First-principles data

r2SCAN meta-GGA predicts that GaBiCa₂O₆ in R3, No. 146 has a V/N of 12.4 Å³ per atom.

r2SCAN meta-GGA gives Ni6AlGe in P4/mmm a V/N of 11.0 Å³ per atom.

r2SCAN meta-GGA gives Al₂CaAs₂O₇ in R32, No. 155 a net spin moment of 0.00 Bohr magnetons per atom.

r2SCAN meta-GGA predicts that ordered In₀.₂₅Ga₁.₇₅O₃ in P1̄, No. 2 has a net spin moment of 0.00 Bohr magnetons per atom.